Compound & Symmetry & Case & Functional & Anharmonic phonon line width in % of frequency (heat-capacity-weighted average) \\
\hline
Co1 H6 K2 Li1 & P3̄m1 & calculated at 300 K & r2SCAN meta-GGA & 2.3 \\
NaCaIrH6 & F-43m & at 300 K & r2SCAN meta-GGA & 1.2 \\
K2Pb(OH)6 & R-3 & at 300 K & r2SCAN meta-GGA & 3.7 \\
samarium hydroxide sulfate (Sm(SO₄)(OH)) & P2₁/c & calculated at 300 K & r2SCAN meta-GGA & 2.0 \\
Mo1 O6 Rb2 Se1 & Pnma & calculated at 300 K & r2SCAN meta-GGA & 4.6 \\
Ga1 Ge1 H1 Sr1 & P3m1 & calculated at 600 K & r2SCAN meta-GGA & 3.9 \\
H2 K1 O6 P2 V1 & Cmc2₁ & calculated at 300 K & r2SCAN+U & 4.7 \\
Li2 O6 P1 V1 & Pna2₁ & calculated at 300 K & r2SCAN meta-GGA & 3.3 \\
NdTa7O19 & P-6c2 & at 300 K & r2SCAN meta-GGA & 5.4 \\
Hf2 In1 O12 P3 & R3̄c & calculated at 300 K & r2SCAN meta-GGA & 4.8 \\
Al4 O15 Sr6 Y2 & C2 & calculated at 300 K & r2SCAN meta-GGA & 5.8 \\
sodium disulfate (Na₂S₂O₇) & P1̄ & calculated at 300 K & r2SCAN meta-GGA & 6.0 \\
Na₂Zn(SeO₄)₂·2H₂O & P1̄ & calculated at 300 K & r2SCAN meta-GGA & 4.4 \\
Sr2PtH6 & Cmce & at 300 K & r2SCAN meta-GGA & 2.9 \\
Cr1 H1 La1 O5 & P2₁/c & calculated at 300 K & r2SCAN meta-GGA & 3.6 \\
Cs1 O4 P1 Pb1 & Pnma & calculated at 300 K & r2SCAN meta-GGA & 5.3 \\
B5 Be6 Cs1 Na2 O15 & C2 & calculated at 300 K & r2SCAN meta-GGA & 3.6 \\
potassium strontium vanadate (KSrVO₄) & P2₁2₁2₁ & calculated at 600 K & r2SCAN meta-GGA & 6.8 \\
juangodoyite Na2Cu(CO3)2 & P21/c & at 300 K & r2SCAN meta-GGA & 4.1 \\
copper hydroxide phosphate (Cu₂(PO₄)(OH)) & P2₁/c & calculated at 300 K & r2SCAN meta-GGA & 4.6 \\
B1 K2 Na1 P2 & C2/m & calculated at 300 K & r2SCAN+rVV10 & 3.2 \\